Calculated properties

Formula  Case  Theory  Remark  out-of-plane distance between metal-ion layers 1 and 2, numbered from each free surface and averaged over the two [angstrom]
free-standing (101) slab of tetragonal (P42/nmc) ZrO2 with 2 cation layers  pristine surface, indexed using lattice parameters 3.6, 3.6 and 5.2 Å  r2SCAN+rVV10  not checked against measurements  2.850